Simulation summary

Compound, Symmetry, System, Functional, Theoretical energy band gap [eV]
HfZr₂Co, Cmc2₁, -, HSE06, 0.00
CaMgO4, P21/c, -, r2SCAN, 4.03
In₈Al, -, "(100) film, ~10 Å thick, outermost In replaced by Pb", HSE06, 0.00
(112̄0) Ag₆Cu surface, R3̄m, 5.7 Å thick, HSE06, 0.00
(110) Y₂RhPd surface, Fm3̄m, 7.3 Å thick, HSE06, 0.00
Mg2TeS, Cmmm, -, HSE06, 3.15
UB2O6, C2/c, "sheet, 1 layer", HSE12s, 5.63
In₂SnGeO₇, Cm, -, vdW-DF3-opt2, 1.68
Hg₅S₂Se₂Te, I4̄m2, -, HSE06, 0.00
Sc₄Ru₃Fe, I4/mmm, -, HSE06, 0.00
Nb2CN, Imm2, -, HSE06, 0.00
(112̄0) CoAg surface, P3m1, 8.1 Å thick, HSE06, 0.00